DFT results

crystal & symmetry & functional & result \\
\hline
MoSb2S & P-1 & DFT-r2SCAN & density 6.31 g/cm³; energy above competing phases -24 meV/atom; cohesive energy 3.82 eV/atom; states at Fermi level 0.20 per eV per atom \\
CsLi14TaSb4S20 & P21 & r²SCAN+rVV10 & share of the equilibrium shape on its main form of face 58 %; elongation of the equilibrium shape 1.11 \\